DFT results

Crystal  Space group  Functional  Formation enthalpy [eV atom⁻¹]  experimental value
Ti2AlB2 (titanium aluminum boride)  Cmmm  r2SCAN  -0.83  -
AcTc2Ru2Ge2  Cmmm  r2SCAN  -0.49  -
potassium hexahydridoplatinate(IV)  Fm-3m  r2SCAN+rVV10  -0.48  -
CdSnSCl2  Cmcm  r2SCAN  -1.03  -
Ni6HgIn5 intermetallic  Pmmm  r2SCAN+rVV10  -0.15  -
delafossite LuAgO2  R-3m  HSE06  -2.34  -
Ge4As3P5  Cm  r2SCAN+rVV10  -0.03  -
lanthanum oxide iodide  P4/nmm  rev-vdW-DF2  -2.92  -
NaCrSe2 (sodium chromium selenide)  R-3m  r2SCAN+rVV10  -1.10  -
manganese(III) oxide hydroxide  Pmn2_1  r2SCAN+rVV10  -1.75  MnO(OH) (monoclinic, P21/c): formation enthalpy -577 kJ/mol (298 K)
PbZrTe  P4/nmm  rev-vdW-DF2  -0.49  -
La6Ge2I7  C2/m  r2SCAN+rVV10  -1.53  -
CuHgSeCl  Pmc2_1  r2SCAN+D4  -0.46  -
lithium zinc vanadate  R3  r2SCAN  -2.33  -
KSiBH6  R3m  r2SCAN  -0.25  -
Ra2BeCl6 (radium beryllium chloride)  Fm-3m  r2SCAN+rVV10  -2.48  -